Relaxed structures from a DFT study of B at the coincidence interface of Rh(111) with β-Si3N4(0001)

They can include metastable forms and reference structures, such as a clean host or a free molecule. Learned potentials proposed many of the starting structures, and made any amorphous part.

A periodic cell (BN96Rh125Si72), relaxed in r2SCAN with the first 67 atoms held:
294
Lattice="13.4368 0 0 -6.7184 11.6366 0 0 0 22.7301" pbc="T T T"
Rh 10.272 2.327 1.402
Rh 6.217 4.758 1.366
Rh -0.51 6.887 1.366
Rh 3.595 9.337 1.402
Rh -5.709 11.634 1.366
Rh -0.433 11.614 1.402
Rh -0.466 2.345 1.535
Rh 4.921 2.306 1.535
Rh 8.904 4.659 1.485
Rh 2.261 6.991 1.535
Rh -1.768 9.264 1.485
Rh 6.298 9.356 1.485
Rh 11.728 0.051 1.618
Rh 7.529 2.377 1.618
Rh 0.896 9.215 1.618
Rh 3.647 0.031 1.661
Rh 8.957 0.002 1.681
Rh 2.267 2.318 1.717
Rh -1.8 4.586 1.661
Rh 0.871 4.637 1.717
Rh 3.578 4.687 1.717
Rh -3.114 6.835 1.651
Rh 4.869 7.025 1.661
Rh 7.474 7.039 1.651
Rh -4.362 9.404 1.651
N 11.208 1.064 20.898
N 2.041 1.397 20.892
N 6.912 1.42 20.898
N 4.489 4.951 20.892
N 0.186 5.294 20.892
N 8.804 5.269 20.897
N -2.246 8.872 20.897
N 6.876 9.138 20.897
N 2.033 9.158 20.898
Si 5.164 1.6 20.961
Si -1.199 2.488 20.961
Si 9.484 3.67 20.998
Si -1.53 5.523 21.014
Si 5.545 6.323 21.014
Si 2.751 7.554 20.961
Si 5.152 9.348 20.998
Si -1.201 10.26 20.998
Si -4.018 11.432 21.014
N -2.229 3.908 21.07
N 4.496 7.736 21.07
N -2.269 11.634 21.07
N 2.239 3.881 22.198
N 8.957 0.002 22.286
Si 10.708 0.246 22.33
Si 7.87 1.396 22.33
Si 1.521 2.25 22.301
N -0.155 2.424 22.279
N 4.697 2.535 22.279
Si 4.01 4.075 22.301
Si 1.185 5.318 22.301
N 2.175 6.682 22.279
N -4.48 7.76 22.282
Si 1.574 10 22.33
N 9.006 2.753 22.417
Si 8.342 6.039 22.371
N 6.59 6.101 22.415
N -1.86 6.539 22.415
Si -2.683 8.087 22.371
Si 7.775 9.152 22.371
N 4.597 10.22 22.417
N -0.169 10.305 22.417
N -4.733 10.638 22.415
Rh 6.282 1.541 3.688
Rh 11.613 1.552 3.691
Rh 8.924 6.191 3.749
Rh -3.104 8.523 3.749
Rh 2.254 8.563 3.68
Rh 7.609 8.575 3.75
Rh 0.878 1.536 3.76
Rh 3.629 1.559 3.821
Rh 8.952 1.573 3.792
Rh -0.473 3.842 3.825
Rh 4.949 3.886 3.763
Rh 7.601 3.894 3.804
Rh 10.294 3.864 3.802
Rh -1.787 6.197 3.791
Rh 0.878 6.227 3.751
Rh 6.252 6.208 3.793
Rh 3.558 6.25 3.823
Rh -0.459 8.526 3.793
Rh 4.91 8.554 3.793
Rh -4.473 10.879 3.795
Rh -1.774 10.871 3.789
Rh 0.884 10.865 3.791
Rh 3.593 10.863 3.797
Rh 6.285 10.867 3.804
Rh 2.238 3.882 3.87
Rh 2.217 0.799 5.947
Rh -0.431 5.44 5.948
Rh 0.896 7.747 5.922
Rh -4.479 7.767 5.882
Rh 2.226 10.099 5.93
Rh 4.933 0.794 5.96
Rh 7.619 0.798 5.953
Rh 10.313 0.779 5.95
Rh 12.975 0.791 5.969
Rh 0.871 3.112 6.01
Rh 3.587 3.096 6.008
Rh 6.272 3.099 5.983
Rh 8.964 3.126 5.986
Rh 11.641 3.085 5.988
Rh -3.141 5.442 5.964
Rh 4.922 5.421 5.952
Rh 7.602 5.437 5.964
Rh 2.252 5.454 6.009
Rh -1.779 7.761 5.973
Rh 3.562 7.784 5.983
Rh 6.273 7.773 5.958
Rh -5.821 10.1 5.972
Rh -3.13 10.091 5.964
Rh -0.463 10.097 5.961
Rh 4.934 10.085 5.982
Rh 0.871 0.022 8.128
Rh 3.537 0.043 8.094
Rh 8.958 0.021 8.147
Rh 6.284 0.106 8.128
Rh 6.276 4.647 8.139
Rh -1.75 4.677 8.096
Rh -3.172 7.018 8.134
Rh -0.422 6.997 8.146
Rh 4.916 6.964 8.095
Rh 7.651 7.02 8.122
Rh -4.473 9.276 8.139
Rh 0.94 9.281 8.066
Rh 2.224 2.337 8.166
Rh 10.327 2.317 8.153
Rh 7.658 2.391 8.189
Rh 0.903 4.675 8.161
Rh 3.589 4.659 8.153
Rh 8.993 4.689 8.174
Rh -1.814 9.328 8.179
Rh 3.556 9.32 8.152
Rh 6.265 9.285 8.178
Rh 4.94 11.605 8.174
Rh -0.432 2.334 8.269
Rh 4.911 2.357 8.269
Rh 2.228 6.98 8.272
B -0.167 10.187 9.491
Rh 6.322 6.238 10.178
Rh -1.825 6.263 10.184
Rh -4.54 10.81 10.186
Rh 8.992 1.6 10.328
Rh 2.23 3.898 10.294
Rh 10.471 3.853 10.291
Rh 4.774 8.438 10.296
Rh 3.547 10.854 10.322
Rh -1.904 11.051 10.334
Rh 11.628 1.425 10.357
Rh 6.363 1.733 10.373
Rh 8.987 6.229 10.44
Rh 2.057 8.71 10.361
Rh 6.237 10.808 10.41
Rh 0.925 1.478 10.514
Rh 3.542 1.74 10.518
Rh -0.299 3.837 10.513
Rh 4.969 3.98 10.495
Rh 7.683 3.977 10.495
Rh 3.462 6.124 10.496
Rh 0.816 6.219 10.528
Rh 7.585 8.521 10.48
Rh -3.196 8.566 10.493
Rh -0.583 8.5 10.671
Rh 0.82 11.025 11.046
N 6.82 1.165 12.346
N 2.078 1.361 12.283
Si 5.093 1.514 12.347
Si 9.309 3.673 12.318
N 4.497 4.998 12.273
N 0.15 5.254 12.282
N 8.617 5.258 12.265
Si -1.574 5.544 12.313
Si 5.586 6.362 12.311
Si 2.792 7.503 12.347
N -2.117 8.728 12.295
N 6.972 9.219 12.317
Si 5.276 9.476 12.326
Si -4.042 11.359 12.324
N 11.235 1.204 12.394
Si -1.189 2.571 12.366
N 11.075 3.94 12.385
N 4.567 7.83 12.376
N 2.107 9.06 12.419
Si -1.092 10.142 12.417
N -2.26 11.485 12.413
N 2.257 3.864 13.59
N 2.252 11.613 13.639
Si 10.716 0.229 13.678
Si 7.896 1.357 13.696
Si 1.559 2.271 13.678
N 4.704 2.466 13.743
N 8.857 2.819 13.747
Si 3.987 4.076 13.664
Si 1.203 5.254 13.68
Si 8.232 6.156 13.696
N -4.457 7.741 13.66
Si -2.718 7.917 13.718
Si 7.95 9.153 13.726
Si 1.572 9.987 13.728
N -0.172 2.504 13.771
N -2.022 6.34 13.784
N 6.515 6.349 13.774
N 2.255 6.649 13.767
N 4.744 10.282 13.754
N -4.487 10.565 13.794
N -0.171 10.14 13.862
N 4.495 4.895 15.142
N 11.201 1.034 15.17
N 2.013 1.412 15.15
N 6.941 1.402 15.171
Si 5.2 1.601 15.185
Si -1.199 2.447 15.185
Si 9.429 3.678 15.173
N 11.186 3.859 15.151
N 0.227 5.294 15.153
N 8.72 5.287 15.152
Si -1.525 5.466 15.196
Si 5.512 6.333 15.188
Si 2.732 7.553 15.188
N 4.478 7.755 15.154
N -2.239 8.777 15.179
N 2.034 9.158 15.201
N 6.947 9.171 15.173
Si 5.198 9.368 15.178
Si -1.203 10.196 15.238
Si -3.983 11.444 15.201
N -2.233 11.629 15.178
Si 10.708 0.183 16.6
Si 7.922 1.407 16.606
Si 1.532 2.263 16.595
N -0.219 2.438 16.621
N 4.718 2.461 16.616
N 8.94 2.844 16.624
N 2.243 3.871 16.579
Si 3.992 4.064 16.591
Si 1.202 5.289 16.598
Si 8.246 6.139 16.602
N -2.004 6.331 16.634
N 6.495 6.313 16.63
N 2.232 6.714 16.626
N 8.955 7.747 16.609
Si -2.736 7.934 16.617
Si 7.919 9.168 16.616
Si 1.535 10.018 16.621
N 4.721 10.218 16.625
N -4.493 10.602 16.641
N 2.241 11.627 16.597
N -0.219 10.189 16.666
N 11.213 1.022 18.045
N 2.001 1.405 18.041
N 6.942 1.435 18.047
N 4.499 4.903 18.037
N 0.22 5.315 18.042
N 8.722 5.283 18.047
Si 5.187 1.604 18.063
Si -1.2 2.455 18.062
Si 9.451 3.683 18.073
N 11.197 3.875 18.085
Si -1.532 5.486 18.088
Si 5.524 6.333 18.083
Si 2.735 7.56 18.066
N 4.483 7.752 18.086
N -2.228 8.783 18.057
N 2.006 9.164 18.06
N 6.937 9.189 18.055
Si 5.186 9.362 18.076
Si -1.204 10.214 18.098
Si -3.993 11.438 18.091
N -2.243 11.631 18.096
N 8.957 0 19.509
Si 10.707 0.182 19.482
Si 7.925 1.423 19.483
Si 1.524 2.267 19.476
N -0.225 2.45 19.494
N 4.708 2.458 19.492
N 8.962 2.842 19.524
N 2.24 3.878 19.488
Si 3.993 4.065 19.476
Si 1.202 5.302 19.478
Si 8.257 6.141 19.491
N 6.508 6.314 19.531
N -2.009 6.354 19.532
N 2.237 6.723 19.497
N 8.956 7.755 19.516
Si -2.735 7.955 19.498
Si 7.91 9.168 19.497
Si 1.525 10.03 19.487
N -0.223 10.217 19.535
N 4.698 10.21 19.523
N -4.504 10.597 19.536

A periodic cell (BN96Rh125Si72), relaxed in r2SCAN with the first 67 atoms held:
294
Lattice="13.4368 0 0 -6.7184 11.6366 0 0 0 22.7301" pbc="T T T"
Rh 10.272 2.327 1.402
Rh 6.217 4.758 1.366
Rh -0.51 6.887 1.366
Rh 3.595 9.337 1.402
Rh -5.709 11.634 1.366
Rh -0.433 11.614 1.402
Rh -0.466 2.345 1.535
Rh 4.921 2.306 1.535
Rh 8.904 4.659 1.485
Rh 2.261 6.991 1.535
Rh -1.768 9.264 1.485
Rh 6.298 9.356 1.485
Rh 11.728 0.051 1.618
Rh 7.529 2.377 1.618
Rh 0.896 9.215 1.618
Rh 3.647 0.031 1.661
Rh 8.957 0.002 1.681
Rh 2.267 2.318 1.717
Rh -1.8 4.586 1.661
Rh 0.871 4.637 1.717
Rh 3.578 4.687 1.717
Rh -3.114 6.835 1.651
Rh 4.869 7.025 1.661
Rh 7.474 7.039 1.651
Rh -4.362 9.404 1.651
N 11.208 1.064 20.898
N 2.041 1.397 20.892
N 6.912 1.42 20.898
N 4.489 4.951 20.892
N 0.186 5.294 20.892
N 8.804 5.269 20.897
N -2.246 8.872 20.897
N 6.876 9.138 20.897
N 2.033 9.158 20.898
Si 5.164 1.6 20.961
Si -1.199 2.488 20.961
Si 9.484 3.67 20.998
Si -1.53 5.523 21.014
Si 5.545 6.323 21.014
Si 2.751 7.554 20.961
Si 5.152 9.348 20.998
Si -1.201 10.26 20.998
Si -4.018 11.432 21.014
N -2.229 3.908 21.07
N 4.496 7.736 21.07
N -2.269 11.634 21.07
N 2.239 3.881 22.198
N 8.957 0.002 22.286
Si 10.708 0.246 22.33
Si 7.87 1.396 22.33
Si 1.521 2.25 22.301
N -0.155 2.424 22.279
N 4.697 2.535 22.279
Si 4.01 4.075 22.301
Si 1.185 5.318 22.301
N 2.175 6.682 22.279
N -4.48 7.76 22.282
Si 1.574 10 22.33
N 9.006 2.753 22.417
Si 8.342 6.039 22.371
N 6.59 6.101 22.415
N -1.86 6.539 22.415
Si -2.683 8.087 22.371
Si 7.775 9.152 22.371
N 4.597 10.22 22.417
N -0.169 10.305 22.417
N -4.733 10.638 22.415
Rh 6.287 1.532 3.69
Rh 11.616 1.551 3.687
Rh -3.104 8.52 3.75
Rh 2.25 8.56 3.69
Rh 0.879 1.531 3.766
Rh 3.633 1.552 3.824
Rh 8.954 1.562 3.799
Rh -0.474 3.836 3.827
Rh 4.951 3.878 3.768
Rh 7.606 3.89 3.8
Rh 10.293 3.858 3.798
Rh -1.782 6.194 3.789
Rh 0.883 6.229 3.765
Rh 6.253 6.204 3.792
Rh 8.927 6.187 3.75
Rh 3.559 6.251 3.826
Rh -0.453 8.523 3.801
Rh 4.911 8.554 3.792
Rh 7.609 8.572 3.751
Rh -4.474 10.878 3.79
Rh -1.77 10.865 3.798
Rh 0.886 10.856 3.799
Rh 3.592 10.86 3.804
Rh 6.282 10.863 3.802
Rh 2.239 3.877 3.873
Rh 2.223 0.788 5.948
Rh -0.431 5.439 5.949
Rh -4.48 7.759 5.882
Rh 4.949 0.789 5.975
Rh 7.621 0.79 5.962
Rh 10.308 0.765 5.963
Rh 12.978 0.785 5.966
Rh 0.874 3.107 6.01
Rh 3.59 3.083 6.011
Rh 6.269 3.092 5.971
Rh 8.965 3.114 5.989
Rh 11.644 3.079 5.982
Rh 2.253 5.447 6.007
Rh 4.924 5.412 5.951
Rh 7.604 5.427 5.964
Rh 10.294 5.432 5.962
Rh -1.785 7.753 5.964
Rh 0.905 7.763 5.968
Rh 3.564 7.771 5.98
Rh 6.273 7.765 5.959
Rh -5.821 10.095 5.968
Rh -3.132 10.081 5.962
Rh -0.459 10.088 5.988
Rh 2.222 10.084 5.963
Rh 4.93 10.077 5.99
Rh 0.87 0.009 8.132
Rh 3.554 0.028 8.091
Rh 6.276 4.627 8.134
Rh -1.753 4.667 8.095
Rh 4.918 6.946 8.093
Rh -3.176 7.005 8.133
Rh -0.429 7 8.132
Rh 7.652 7.007 8.128
Rh -4.479 9.264 8.134
Rh 3.537 9.292 8.15
Rh 6.279 0.049 8.15
Rh 8.959 0.002 8.164
Rh 2.225 2.323 8.159
Rh 10.339 2.297 8.154
Rh 7.641 2.358 8.175
Rh 3.592 4.644 8.153
Rh 0.901 4.669 8.155
Rh 8.995 4.663 8.175
Rh -1.817 9.339 8.174
Rh 0.856 9.315 8.17
Rh 6.257 9.274 8.175
Rh 4.94 11.6 8.172
Rh -0.429 2.326 8.271
Rh 4.92 2.342 8.271
Rh 2.23 6.966 8.269
Rh 6.338 6.201 10.18
Rh -1.822 6.269 10.182
Rh -4.517 10.806 10.179
Rh 10.481 3.845 10.287
Rh 2.242 3.876 10.286
Rh 4.81 8.398 10.287
Rh -1.851 11.026 10.286
Rh 11.644 1.408 10.362
Rh 6.396 1.62 10.363
Rh 9.002 1.583 10.434
Rh 7.678 3.91 10.417
Rh -0.504 8.573 10.4
Rh 2.117 8.602 10.36
Rh 3.592 10.803 10.437
Rh 6.268 10.791 10.406
Rh 0.847 10.88 10.435
Rh 0.931 1.468 10.518
Rh 3.543 1.704 10.504
Rh -0.292 3.833 10.505
Rh 4.982 3.942 10.516
Rh 3.471 6.09 10.509
Rh 0.811 6.213 10.513
Rh 8.988 6.207 10.463
Rh 7.593 8.505 10.479
Rh -3.148 8.561 10.477
B 8.958 0 11.772
N 2.074 1.356 12.289
Si 9.323 3.666 12.311
N 4.499 4.995 12.284
N 0.138 5.277 12.286
N 8.65 5.256 12.292
Si -1.586 5.559 12.314
Si 5.605 6.349 12.312
N -2.17 8.745 12.301
N 6.943 9.268 12.298
Si 5.23 9.485 12.312
Si -1.122 10.116 12.312
Si -4.023 11.36 12.314
N 11.388 1.199 12.412
N 6.702 1.501 12.412
Si 5.018 1.594 12.365
Si -1.128 2.613 12.365
N 11.091 3.939 12.382
Si 2.825 7.426 12.364
N 4.583 7.817 12.381
N 2.062 8.93 12.411
N -2.241 11.513 12.382
N 8.957 -0.001 13.31
N 2.238 3.877 13.588
Si 10.818 0.248 13.659
Si 7.811 1.485 13.659
Si 1.574 2.276 13.686
Si 3.956 4.103 13.685
Si 1.183 5.253 13.686
Si 8.24 6.159 13.704
N 8.955 7.755 13.659
Si -2.744 7.935 13.709
Si 7.932 9.172 13.708
Si 1.523 9.9 13.658
N -0.148 2.549 13.794
N 4.583 2.476 13.792
N 8.896 2.829 13.768
N 6.52 6.342 13.782
N -2.04 6.354 13.784
N 2.279 6.609 13.793
N -0.183 10.167 13.768
N 4.72 10.273 13.769
N -4.486 10.57 13.785
N 11.201 1.043 15.162
N 2.006 1.411 15.159
N 6.931 1.421 15.162
Si 5.17 1.611 15.185
Si -1.191 2.473 15.185
Si 9.441 3.697 15.185
N 11.191 3.876 15.159
N 4.49 4.911 15.157
N 0.217 5.313 15.159
N 8.724 5.297 15.165
Si -1.532 5.486 15.195
Si 5.515 6.339 15.193
Si 2.735 7.551 15.185
N 4.477 7.762 15.159
N -2.236 8.786 15.168
N 2.02 9.171 15.162
N 6.942 9.187 15.168
Si 5.198 9.368 15.186
Si -1.206 10.206 15.185
Si -3.988 11.446 15.195
N -2.236 11.633 15.159
N 8.957 0 16.517
Si 10.708 0.186 16.593
Si 7.92 1.424 16.593
Si 1.53 2.267 16.598
N -0.223 2.44 16.625
N 4.716 2.466 16.625
N 8.943 2.852 16.627
N 2.238 3.879 16.578
Si 3.989 4.071 16.598
Si 1.196 5.299 16.598
Si 8.247 6.15 16.608
N -2.008 6.343 16.637
N 6.495 6.323 16.635
N 2.223 6.731 16.625
N 8.957 7.757 16.606
Si -2.733 7.947 16.611
Si 7.919 9.175 16.61
Si 1.523 10.027 16.593
N -0.225 10.199 16.626
N 4.715 10.222 16.627
N -4.492 10.606 16.637
N 11.204 1.025 18.039
N 2.001 1.409 18.043
N 6.946 1.434 18.039
N 4.497 4.909 18.042
N 0.217 5.321 18.043
N 2.002 9.179 18.039
Si 5.189 1.607 18.064
Si -1.205 2.461 18.064
Si 9.449 3.69 18.078
N -2.242 3.881 18.087
N 8.721 5.29 18.051
Si -1.534 5.494 18.088
Si 5.523 6.339 18.087
Si 2.731 7.571 18.063
N 4.48 7.759 18.087
N -2.225 8.789 18.052
N 6.936 9.196 18.052
Si 5.187 9.366 18.078
Si -1.203 10.219 18.078
Si -3.992 11.442 18.088
N -2.241 11.635 18.087
N 8.957 0.001 19.491
Si 10.706 0.184 19.481
Si 7.924 1.425 19.481
Si 1.523 2.269 19.478
N -0.228 2.449 19.493
N 4.711 2.46 19.493
N 8.96 2.844 19.524
N 2.238 3.88 19.487
Si 3.992 4.066 19.478
Si 1.201 5.305 19.478
Si 8.257 6.146 19.494
N 6.508 6.319 19.532
N -2.009 6.358 19.533
N 2.232 6.732 19.493
N -4.48 7.759 19.513
Si -2.733 7.96 19.495
Si 7.91 9.171 19.495
Si 1.522 10.031 19.48
N -0.224 10.22 19.523
N 4.698 10.213 19.523
N -4.502 10.6 19.533

A periodic cell (BN96Rh125Si72), relaxed in r2SCAN with the first 67 atoms held:
294
Lattice="13.4368 0 0 -6.7184 11.6366 0 0 0 22.7301" pbc="T T T"
Rh 10.272 2.327 1.402
Rh 6.217 4.758 1.366
Rh -0.51 6.887 1.366
Rh 3.595 9.337 1.402
Rh -5.709 11.634 1.366
Rh -0.433 11.614 1.402
Rh -0.466 2.345 1.535
Rh 4.921 2.306 1.535
Rh 8.904 4.659 1.485
Rh 2.261 6.991 1.535
Rh -1.768 9.264 1.485
Rh 6.298 9.356 1.485
Rh 11.728 0.051 1.618
Rh 7.529 2.377 1.618
Rh 0.896 9.215 1.618
Rh 3.647 0.031 1.661
Rh 8.957 0.002 1.681
Rh 2.267 2.318 1.717
Rh -1.8 4.586 1.661
Rh 0.871 4.637 1.717
Rh 3.578 4.687 1.717
Rh -3.114 6.835 1.651
Rh 4.869 7.025 1.661
Rh 7.474 7.039 1.651
Rh -4.362 9.404 1.651
N 11.208 1.064 20.898
N 2.041 1.397 20.892
N 6.912 1.42 20.898
N 4.489 4.951 20.892
N 0.186 5.294 20.892
N 8.804 5.269 20.897
N -2.246 8.872 20.897
N 6.876 9.138 20.897
N 2.033 9.158 20.898
Si 5.164 1.6 20.961
Si -1.199 2.488 20.961
Si 9.484 3.67 20.998
Si -1.53 5.523 21.014
Si 5.545 6.323 21.014
Si 2.751 7.554 20.961
Si 5.152 9.348 20.998
Si -1.201 10.26 20.998
Si -4.018 11.432 21.014
N -2.229 3.908 21.07
N 4.496 7.736 21.07
N -2.269 11.634 21.07
N 2.239 3.881 22.198
N 8.957 0.002 22.286
Si 10.708 0.246 22.33
Si 7.87 1.396 22.33
Si 1.521 2.25 22.301
N -0.155 2.424 22.279
N 4.697 2.535 22.279
Si 4.01 4.075 22.301
Si 1.185 5.318 22.301
N 2.175 6.682 22.279
N -4.48 7.76 22.282
Si 1.574 10 22.33
N 9.006 2.753 22.417
Si 8.342 6.039 22.371
N 6.59 6.101 22.415
N -1.86 6.539 22.415
Si -2.683 8.087 22.371
Si 7.775 9.152 22.371
N 4.597 10.22 22.417
N -0.169 10.305 22.417
N -4.733 10.638 22.415
Rh 6.283 1.534 3.69
Rh 11.619 1.553 3.687
Rh 8.925 6.179 3.737
Rh -3.096 8.522 3.736
Rh 2.249 8.556 3.69
Rh 7.603 8.577 3.736
Rh 0.883 1.535 3.762
Rh 3.629 1.555 3.822
Rh 8.955 1.563 3.79
Rh -0.469 3.838 3.825
Rh 4.946 3.88 3.764
Rh 7.598 3.887 3.795
Rh 10.298 3.855 3.795
Rh -1.777 6.19 3.784
Rh 0.883 6.224 3.761
Rh 3.558 6.246 3.824
Rh 6.247 6.201 3.785
Rh -0.448 8.517 3.795
Rh 4.906 8.551 3.788
Rh -4.474 10.884 3.784
Rh -1.77 10.872 3.794
Rh 0.884 10.855 3.789
Rh 3.593 10.859 3.793
Rh 6.284 10.871 3.797
Rh 2.239 3.877 3.875
Rh -4.481 7.759 5.84
Rh 2.224 0.791 5.949
Rh 7.62 0.79 5.948
Rh 10.308 0.764 5.949
Rh 10.287 5.419 5.946
Rh 6.265 7.776 5.942
Rh -3.119 10.082 5.946
Rh 2.222 10.084 5.949
Rh 4.953 0.789 5.982
Rh 12.974 0.783 5.967
Rh 0.874 3.106 6.012
Rh 3.591 3.084 6.012
Rh 6.273 3.089 5.973
Rh 8.963 3.103 5.971
Rh 11.641 3.075 5.987
Rh -0.429 5.436 5.95
Rh 2.251 5.447 6.008
Rh 4.92 5.411 5.952
Rh 7.607 5.426 5.952
Rh -1.787 7.755 5.953
Rh 0.904 7.766 5.971
Rh 3.561 7.775 5.985
Rh -5.823 10.093 5.955
Rh -0.45 10.091 5.97
Rh 4.922 10.081 5.971
Rh 0.871 0.017 8.127
Rh 3.561 0.034 8.096
Rh 8.957 0.001 8.124
Rh 6.269 4.625 8.131
Rh -1.753 4.657 8.1
Rh 4.909 6.949 8.098
Rh -3.115 6.957 8.066
Rh -0.425 6.996 8.13
Rh 7.58 6.977 8.063
Rh -4.469 9.341 8.068
Rh 6.274 0.045 8.152
Rh 2.227 2.326 8.166
Rh 10.336 2.303 8.154
Rh 7.643 2.353 8.171
Rh 3.587 4.645 8.161
Rh 8.989 4.634 8.161
Rh 0.903 4.666 8.162
Rh -1.79 9.347 8.162
Rh 0.857 9.321 8.168
Rh 3.542 9.29 8.151
Rh 6.234 9.292 8.162
Rh 4.933 11.6 8.167
Rh -0.428 2.326 8.27
Rh 4.918 2.343 8.271
Rh 2.229 6.965 8.268
B 8.954 7.76 9.418
Rh 6.337 6.184 10.196
Rh -1.806 6.275 10.197
Rh -4.533 10.816 10.196
Rh 9 1.546 10.322
Rh 10.469 3.837 10.307
Rh 2.241 3.875 10.3
Rh 4.807 8.411 10.307
Rh 3.559 10.823 10.322
Rh 0.876 10.898 10.321
Rh -1.839 11.02 10.306
Rh 11.628 1.414 10.364
Rh 6.399 1.607 10.367
Rh 7.665 3.875 10.397
Rh -0.47 8.58 10.382
Rh 2.126 8.613 10.364
Rh 6.237 10.818 10.378
Rh 0.923 1.473 10.521
Rh 3.542 1.7 10.517
Rh -0.296 3.837 10.517
Rh 4.982 3.938 10.517
Rh 3.473 6.093 10.52
Rh 9.035 6.065 10.527
Rh 0.815 6.218 10.516
Rh 7.449 8.54 10.536
Rh -3.051 8.67 10.534
N 2.077 1.361 12.286
Si 9.313 3.686 12.348
N 4.495 4.994 12.282
N 0.142 5.273 12.283
Si -1.584 5.559 12.328
Si 5.605 6.345 12.326
Si 5.257 9.481 12.348
Si -1.136 10.096 12.348
Si -4.026 11.36 12.329
N 11.251 1.201 12.394
N 6.768 1.382 12.395
Si 5.077 1.566 12.372
Si -1.18 2.573 12.371
N 11.087 3.94 12.388
N 8.659 5.264 12.368
Si 2.818 7.492 12.371
N 4.586 7.818 12.388
N -2.183 8.747 12.375
N 2.134 9.049 12.393
N 6.949 9.247 12.377
N -2.242 11.508 12.388
N 2.238 3.877 13.59
N 2.239 11.635 13.614
Si 10.697 0.243 13.681
Si 7.875 1.382 13.682
Si 1.561 2.275 13.684
Si 3.963 4.091 13.683
Si 1.189 5.264 13.683
N 8.956 7.753 13.71
Si 1.581 10.006 13.681
N -0.17 2.507 13.777
N 4.629 2.477 13.777
N 8.886 2.815 13.768
Si 8.234 6.166 13.754
N -2.035 6.347 13.8
N 6.513 6.341 13.799
N 2.255 6.648 13.777
Si -2.747 7.924 13.758
Si 7.944 9.171 13.759
N -0.166 10.164 13.768
N 4.715 10.289 13.768
N -4.483 10.576 13.801
N 4.49 -0.001 15.163
N 11.199 1.042 15.173
N 2.011 1.417 15.158
N 6.932 1.419 15.174
Si 5.191 1.613 15.19
Si -1.199 2.452 15.19
Si 9.434 3.681 15.189
N 11.19 3.866 15.163
N 4.482 4.91 15.156
N 0.221 5.305 15.157
N 8.722 5.289 15.194
Si -1.53 5.473 15.205
Si 5.504 6.343 15.204
Si 2.722 7.568 15.19
N 4.471 7.767 15.162
N -2.227 8.787 15.196
N 2.021 9.173 15.173
N 6.938 9.192 15.197
Si 5.189 9.381 15.189
Si -1.19 10.207 15.189
Si -3.978 11.452 15.206
N 8.957 -0.001 16.593
Si 10.702 0.193 16.603
Si 7.917 1.414 16.603
Si 1.53 2.268 16.599
N -0.22 2.441 16.626
N 4.713 2.468 16.626
N 8.942 2.845 16.636
N 2.238 3.878 16.584
Si 3.987 4.07 16.599
Si 1.198 5.297 16.599
Si 8.245 6.147 16.627
N -2.006 6.339 16.644
N 6.492 6.324 16.643
N 2.223 6.727 16.626
N 8.957 7.757 16.628
Si -2.73 7.946 16.629
Si 7.918 9.178 16.629
Si 1.533 10.028 16.602
N -0.219 10.2 16.635
N 4.71 10.226 16.635
N -4.489 10.608 16.645
N 11.211 1.027 18.049
N 2.002 1.409 18.045
N 6.941 1.439 18.049
N 4.496 4.909 18.044
N 0.218 5.319 18.045
N 2.001 9.172 18.049
N 4.478 -0.001 18.092
Si 5.188 1.609 18.065
Si -1.202 2.46 18.065
Si 9.45 3.685 18.08
N -2.241 3.88 18.092
N 8.721 5.286 18.063
Si -1.534 5.49 18.093
Si 5.52 6.34 18.092
Si 2.73 7.569 18.065
N 4.479 7.758 18.092
N -2.221 8.79 18.064
N 6.934 9.198 18.064
Si 5.183 9.368 18.081
Si -1.199 10.221 18.08
Si -3.989 11.444 18.093
N 8.957 0.001 19.51
Si 10.705 0.184 19.483
Si 7.924 1.423 19.483
Si 1.523 2.269 19.478
N -0.225 2.452 19.496
N 4.707 2.46 19.496
N 8.962 2.841 19.529
N 2.239 3.88 19.493
Si 3.991 4.066 19.478
Si 1.201 5.305 19.478
Si 8.256 6.146 19.499
N 6.507 6.32 19.536
N -2.009 6.357 19.537
N 2.234 6.728 19.496
N -4.48 7.759 19.522
Si -2.733 7.958 19.5
Si 7.911 9.172 19.5
Si 1.523 10.032 19.482
N -0.223 10.221 19.528
N 4.696 10.213 19.528
N -4.502 10.6 19.537
